Simulation summary

Formula & Space group & Case & Theory & Remark & Result \\
\hline
gaseous SnCl(OMe) & - & name: chloro(methoxo)tin & PBE0-D3(BJ)//ωB97X-D3(BJ) & not checked against measurements & VIE 9.78 eV; AIE 9.18 eV; VEA 0.83 eV; AEA 1.12 eV; anion vertical detachment energy 1.40 eV \\
gaseous MoO2HCl & - & name: chlorohydridodioxomolybdenum & ωB97M-V//ωB97X-D3(BJ) & not checked against measurements & VIE 12.04 eV; IP_ad (cation rearranges during geometry optimization) 8.74 eV; VEA 2.01 eV; AEA 2.59 eV; anion vertical detachment energy 3.04 eV \\
gas-phase reaction WF$_6$ + HI → WF$_5$I + HF & - & - & transition-state theory with Eckart tunneling on PW6B95-D3(BJ)//ωB97X-D3(BJ) & the same calculation in ωB97M-V missed its lab check on rates; part of the path wasn't followed, so the barrier may be higher & log10 k$_{HPL}$ at 100 °C (k in cm³/molecule/s) -29.6; log10 k$_{HPL}$ at 200 °C (k in cm³/molecule/s) -26.0; log10 k$_{HPL}$ at 300 °C (k in cm³/molecule/s) -23.6; log10 k$_{HPL}$ at 400 °C (k in cm³/molecule/s) -22.0 \\
bare W(110) slab & - & reaction HfCp(NMe2)3 → C11H22HfN3* + H* (by C-H scission; HfCp(NMe2)3 = (cyclopentadienyl)tris(dimethylamido)hafnium) at a full inhibitor layer of butylamine (bound by BuNH2 → C4H10N* + ½ H2; 6.1 per nm²), less one molecule per cell,, 1.48 nm² cell & r²SCAN+rVV10 & not checked against measurements; from a constrained structure, not a true saddle; the inhibitors move aside, over an unknown barrier & transition-state energy referenced to the reactants at infinite separation 4.78 eV; activation barrier from the adsorbed state 5.52 eV; ΔE‡ shift of the TS level by the inhibitor (inhibited − uninhibited, best site on each) 7.99 eV \\
H adatom on MnP-type NiSi(010), one per surface cell & - & 114 Å² surface cell & LAK + Boltzmann transport & the same calculation in r2SCAN missed its lab check on pure metals & diffuse scattering fraction 1 - p (0 for specular scattering) 0.624; Δρ·d per surface, thick-film limit, averaged over current directions 13.57 μΩ cm nm; resistivity size-effect coefficient per surface, Δρ × t, thick-film limit, transport along [100] 9.87 μΩ cm nm; resistivity size-effect coefficient per surface, Δρ × t, thick-film limit, transport along [001] 17.28 μΩ cm nm; per-defect diffuse scattering cross section 25.6 Å²; Δ(ρt) relative to the clean surface, per defect per nm² 5.56 μΩ cm nm \\
AlH$_2$(CH$_3$)* → AlH$_2$* + CH$_3$* on Al/Sc-terminated Al$_3$Sc(111) & - & - & rev-vdW-DF2 & this method puts whole depositions too far uphill & energy of reaction with all species adsorbed separately 0.19 eV \\
fluorinated monoclinic HfO2(-111), with 18.3 F per nm² & - & one impact of a neutral 15 eV Ar atom, incident along the normal, on a line that passes 1.14 Å from F 1.0 Å above the top and 1.30 Å from Hf 0.5 Å below the top, slab at 0 K, depths below the host's highest atom, negative above it & r²SCAN molecular dynamics & the total energy wasn't well conserved; one trajectory, not a mean & E$_{kin}$ of the projectile at 1.3 fs 15.02 eV; E$_{kin}$ of the projectile at 8.9 fs 14.92 eV; E$_{kin}$ of the projectile at 16.7 fs 13.82 eV; E$_{kin}$ of the projectile at 25.1 fs 9.61 eV; E$_{kin}$ of the projectile at 35.6 fs 6.12 eV; E$_{kin}$ of the projectile at 52.1 fs 0.99 eV \\
bond scission of adsorbed CH$_3$CHCH$_2$ that gives CH$_3$CHCH* and H* on cobalt (0001) & - & - & optB88-vdW//rev-vdW-DF2 & not checked against measurements & energy of reaction with all species adsorbed separately 0.03 eV \\
the aqueous cleavage of the Si-H bond of Si(OSiH3)3-H (a cluster model of silicon's native oxide) by HF & - & 3 further explicit waters, etchant at 1 mol/L, associative path & DLPNO-CCSD(T)/CBS//B3LYP-D4 plus ωB97M-V/SMD solvation & this method missed its lab check & effective activation Gibbs energy at 25 °C (maximum rise above the lowest preceding minimum, reactants included) 95.3 kJ/mol; per-bond log10 TST rate (rate in s⁻¹) for 1 M etchant at T = 25 °C -3.9 \\
non-crystalline InGaZnO$_4$ & - & O atom (bonded to 2 In, 1 Ga and 1 Zn; 2.99 Å from the defect) at an O vacancy holding one H (charge -1; as H on metal; the missing O was bonded to 1 In, 1 Ga and 1 Zn; nearest metals Ga at 1.4 Å, In at 1.7 Å, Zn at 2.2 Å, Zn at 3.3 Å and In at 3.5 Å) & HSE06 on r²SCAN geometries & such values missed their lab check; a learned potential made the glass; metals trap two of the electrons, and in HSE06 such forms are almost never as stable as charge +1 & ¹⁷O quadrupolar coupling constant C_Q -1.48 MHz \\
clean TiN(100) & - & bis(ethylbenzene)molybdenum adsorbed on a full inhibitor layer of butylphosphonic acid (bound by BuPO3H2 → PC4H10O3* + ½ H2; 5.6 per nm²), 1.78 nm² cell & optB88-vdW//r²SCAN+rVV10 & not checked against measurements & non-dissociative adsorption energy (negative if bound) -0.73 eV \\
Rh6/Ta(110) & - & lowest form found, unreacted with the surface & PBEsol & the same calculation in r2SCAN+rVV10 missed its lab check & per-atom dissociation energy of the supported cluster into isolated adatoms 0.00 eV; energy to remove one atom from the cluster as an isolated adatom 0.02 eV; E$_{form}$ per atom (vs. bulk metal) -0.74 eV; mean adsorption energy per atom relative to free atoms (positive = exothermic) 7.41 eV; fragmentation energy into adsorbed clusters of 4 and 2 atoms 0.13 eV; fragmentation energy into adsorbed clusters of 3 and 3 atoms 0.12 eV \\
amorphous Ga-Zn oxide (Ga:Zn = 1:5) & - & Zn atom (bonded to 4 O; 3.24 Å from the defect) at interstitial H (charge +1; as a hydroxyl; nearest metals Zn at 2.3 Å, Zn at 2.4 Å, Zn at 2.5 Å, Zn at 2.7 Å and Zn at 3.0 Å) & r2SCAN & such values missed their lab check; a learned potential made the glass & nuclear quadrupole coupling constant C_Q of ⁶⁷Zn 18.2 MHz; quadrupolar asymmetry parameter η$_Q$ 0.36 \\
quartz (SiO$_2$) & No. 154 & $\mathrm{C_{Si}}$–$\mathrm{Zr_{Si}}$ center, charge 0, atom: C with 4 O at 1.36 to 1.41 Å, part of the defect & r2SCAN & - & ground-state Bader charge of C 2.31 e \\
2H-MoS2 (P63/mmc) with V on 2% of the Mo sites (3.7×10²⁰ cm⁻³) & - & bulk layered crystal, periodic array of neutral dopants, at the undoped r2SCAN+rVV10 lattice, no spin-orbit coupling & LAK on r²SCAN+rVV10 geometries & the same calculation in HSE06 missed its lab check & m$_{opt}$,c of the pristine host under rigid-band hole doping to the same carrier concentration 0.886 m_e; optical effective mass perpendicular to the c axis of the undoped host in the rigid-band approximation at the same hole concentration 0.736 m_e \\
Rh & Fm-3m & Ti on Rh's site & r2SCAN & - & Bader charge on Ti 1.55 e; atomic magnetic moment of titanium 0.0 μB; Ω$_{rel}$ 1.1 Å³; nearest Ti–Rh separation 2.67 Å \\
gas-phase dissociation BMe3(PH3) → BMe2(PH3) + CH3 & - & - & ωB97M-V//ωB97X-D3(BJ) & not checked against measurements & D_0 3.60 eV \\
amorphous In-Ga-Zn-O (In:Ga:Zn = 1:3:6) & - & Zn atom (bonded to 4 O; 3.09 Å from the defect) at interstitial H (charge +1; as a hydroxyl; nearest metals Zn at 2.4 Å, Ga at 2.4 Å, Ga at 2.5 Å, Ga at 2.5 Å and Zn at 2.6 Å) & r2SCAN & such values missed their lab check; a learned potential made the glass; includes a lasting rearrangement of the glass & nuclear quadrupole coupling constant C_Q of ⁶⁷Zn -17.2 MHz; quadrupolar asymmetry parameter η$_Q$ 0.62 \\
gas-phase dissociative electron attachment e⁻ + ZrCp → Zr⁻ + Cp & - & - & CCSD(T)//ωB97X-D3(BJ) & not checked against measurements; a ground state's spin is unsure; an atom's spin-orbit lowering may be too small & thermodynamic threshold energy at 0 K 3.72 eV \\
gas-phase reaction Pb(NMe2)2 → Pb(NMe2) + NMe2 & - & - & PBE0-D3(BJ) & - & d$_{reactant}$(Pb-N), leaving ligand 2.140 Å; total bond order to the leaving ligand (Wiberg-Mayer analysis) 0.97; inverse compliance constant of the breaking bond 230 N/m; QTAIM charge of the leaving ligand in the reactant -0.51 e; vertical bond dissociation energy, electronic energy only 218 kJ/mol \\
H-covered (0001) face of 4H-SiC & - & reaction SiH4(g) + H* → SiH3* + H2(g) (exchange with a surface group; the molecule's Si atom gives one of its own H atoms to the leaving group, and takes the surface's) at a surface Si atom, 0.98 nm² cell & HSE06-D3(BJ)//r²SCAN+rVV10 & not checked against measurements; the saddle covers only part of the step & activation energy from the adsorbed state 2.41 eV; apparent barrier referenced to separated reactants 2.20 eV; reverse barrier from the adsorbed products 0.60 eV; max(E$_j$ − E$_i$) over all states i and later states j of the reaction path, including the desorbed state 2.41 eV \\
α-Al$_2$O$_3$ & No. 167 & $\mathrm{Cl_{O}}$–$\mathrm{H_{i}}$ center, charge 0, C1 symmetry, local vibrational mode: the highest of 3, an asymmetric Al-H-Al stretch & r2SCAN & - & kinetic energy distribution (KED) fraction for the H atom in the defect 0.98; angle of the mode eigenvector to the crystallographic c axis at the defect's hydrogen atom 1 deg \\
gas-phase dissociation GeH(vinyl) → Ge(vinyl) + H & - & - & B2GP-PLYP-D3(BJ)//ωB97X-D3(BJ) & not checked against measurements & D_0 2.87 eV \\
Si$_{0.75}$Ge$_{0.25}$(001) channel strained to Si with HfO$_2$/SiO$_2$ as gate dielectric & - & Si dangling bond (backed by two Si and one Ge) (charge 0; spin moment 1 μB; 0.5 Å into the Si0.75Ge0.25 from the Si0.75Ge0.25/SiO2 interface at the channel's upper face; nearest its centre are Si at 0.0 Å, Si at 2.3 Å and Ge at 2.4 Å) in a stack & PBEsol on HSE06 geometries & atoms' shifts narrowly missed their lab check; one small model of the interface; the alloy is an ordered stand-in & defect-induced Ge 2p core-level binding-energy shift without final-state effects, for an individual atom 3.6 Å from the defect centre 0.00 eV; defect-induced Si 2p XPS binding energy shift in the initial-state approximation, averaged over 3 atoms located 3.8 Å from the center of the defect 0.00 eV; defect-induced O 1s core-level binding-energy shift without final-state effects, for an individual atom 4.0 Å from the defect centre 0.00 eV; defect-induced Si 2p core-level binding-energy shift without final-state effects, for an individual atom 4.1 Å from the defect centre 0.00 eV; defect-induced Si 2p XPS binding energy shift in the initial-state approximation, averaged over 3 atoms located 4.2 Å from the center of the defect 0.00 eV; defect-induced O 1s core-level binding-energy shift without final-state effects, for an individual atom 4.2 Å from the defect centre 0.00 eV \\